{"formula": "dolomite-type MgSn(BO₃)₂", "case": "temperature: 300", "xc": "DFT-r2SCAN", "lattice thermal conductivity in its best direction at 300 K by the Boltzmann equation in r2SCAN [W/(m K)]": 17.36, "mean lattice thermal conductivity with one isotope of each element at 300 K by the Boltzmann equation in r2SCAN [W/(m K)]": 16.34, "share of the heat-carrying phonons' scattering that is by four-phonon collisions at 300 K by the Boltzmann equation in r2SCAN [%]": 2.9, "free path beyond which half of the heat is carried at 300 K by the Boltzmann equation in r2SCAN [nm]": 58.5, "lattice thermal conductivity along a at 300 K by the Boltzmann equation in r2SCAN [W/(m K)]": 17.36, "lattice thermal conductivity along b at 300 K by the Boltzmann equation in r2SCAN [W/(m K)]": 17.36}
{"formula": "Ba₂CuTeO₆", "sg": "P-1", "xc": "r²SCAN+U", "largest atomic moment [μB]": 0.69, "magnetisation [T]": 0.00, "lead of parallel spins over the best other order [meV per magnetic atom]": -7.3}
{"formula": "Zn₄AlAsS₄", "sg": "R3m", "case": "temperature: 300", "xc": "Boltzmann equation in PET-MAD, on a structure that the potential relaxed and DFT didn't", "share of the lattice thermal conductivity that is tunnelling between modes at 300 K by the Boltzmann equation in a learned potential [%]": 0.90, "share of the heat-carrying phonons' scattering that is by four-phonon collisions at 300 K by the Boltzmann equation in a learned potential [%]": 12.3, "free path beyond which half of the heat is carried at 300 K by the Boltzmann equation in a learned potential [nm]": 293.3, "lattice thermal conductivity along a at 300 K by the Boltzmann equation in a learned potential [W/(m K)]": 23.57, "lattice thermal conductivity along b at 300 K by the Boltzmann equation in a learned potential [W/(m K)]": 23.57, "lattice thermal conductivity along c at 300 K by the Boltzmann equation in a learned potential [W/(m K)]": 21.12}
{"formula": "NiPtO₃", "sg": "R3c", "case": "(11-20) surface plane", "xc": "DFT-r2SCAN", "surface energy [J/m2]": 1.76}
{"formula": "Li₃NbO₄ (lithium orthoniobate)", "sg": "I-42m", "xc": "r²SCAN+U", "density [g/cm³]": 3.26}
{"formula": "TaNbC2", "sg": "R-3m", "xc": "DFT-r2SCAN", "formation energy [eV/atom]": -0.67}
{"formula": "AgGa₃As₂S₂", "sg": "P-4m2", "xc": "DFT-HSE06", "magnetic moment [μB/atom]": 0.00}
{"formula": "CsHo₂Te₃", "sg": "R3m", "xc": "isotropic Eliashberg theory in r²SCAN", "superconducting temperature by isotropic Eliashberg theory in r2SCAN [K]": 0.0}
{"formula": "ordered LiVSe₀.₅S₁.₅", "sg": "Pmc2₁", "xc": "DFT-HSE06", "theoretical least direct gap [eV]": 1.44, "theoretical band gap with spin-orbit coupling [eV]": 1.40}
{"formula": "MgSc(CN2)N", "sg": "R3m", "xc": "DFT-r2SCAN", "remark": "without LO-TO splitting", "highest zone-center phonon [cm-1]": 2187}
{"formula": "AuAsTe", "sg": "C2/c", "case": "temperature: 600, bands: hse06, carriers: holes, doping: 19", "xc": "strained cells' stresses (r²SCAN+rVV10)", "longitudinal modulus, as AMSET was given it [GPa]": 66}
{"formula": "Sc3Se2S2", "sg": "C2/m", "xc": "DFT-r2SCAN", "volume [Å³/atom]": 21.3}